Formula & Space group & System & Functional & Calculated band gap E$_g$ [eV] \\
\hline
HfSSe & P3m1, #156 & two-dimensional structure, 2 layers & HSE06@PBE & 1.5 \\